First-principles data

RPBE ΔSCF on r²SCAN+rVV10 geometries run on clean TiN(100) surface, surface Ti atom (bonded to 5 N, and to C of the adsorbate; 0.1 Å below the adsorbate-free surface's top heavy atom; one of 2 alike) beside the adsorbed product of the step RuCp2 → Ru(C5H5)* + C5H5*, coverage 0.86 × 10¹⁴ cm⁻² (remark: its lab check passed, but had no case like this; the product may have lower forms) finished: Ti 2p3/2 relative binding energy (substrate line set to zero) = 0.15 eV
RPBE ΔSCF on r²SCAN+rVV10 geometries run on bare C54-phase TiSi₂(001), surface Ti atom (bonded to H and 8 Si; level with the adsorbate-free surface's top heavy atom) beside intact adsorbed AlEt3, coverage 0.64 × 10¹⁴ cm⁻² (remark: its lab check passed, but had no case like this; the thin slab distorts; the surface is metastable, as it has a lower form) finished: Ti 2p3/2 relative binding energy (substrate line set to zero) = 0.46 eV
PBEsol ΔSCF on r²SCAN+rVV10 geometries run on bare anatase TiO2(101), surface Ti atom (bonded to 5 O; 0.9 Å below the surface's top heavy atom; one of 6 alike) (remark: less sure for a transition metal in a compound) finished: Ti 2p3/2 relative binding energy (substrate line set to zero) = -0.12 eV